Calculated properties

Task: estimate the rev-vdW-DF2//r2SCAN+rVV10 result for the reaction O-Sn(OMe)3* + NH3 → O-Sn(NH2)(OMe)2* + MeOH (co-reactant's ligand exchange; following O-H* + Sn(OMe)4 → O-Sn(OMe)3* + MeOH; the grafted Sn is bonded to one O and one OH of the surface) on α-cristobalite SiO2(101) slab with 4.9 single Si–OH groups per square nanometer of surface (simulation cell of area 1.63 nm²) (remark: r2SCAN+rVV10 missed its lab check on barriers).
Answer: barrier height ΔE‡ referenced to the adsorbed reactant state 0.59 eV, transition state energy ETS referenced to the non-interacting reactants -0.48 eV, activation barrier for the reverse reaction, starting from the adsorbed products 0.02 eV and overall energy barrier including desorption (largest rise from any state to a subsequent one) 1.46 eV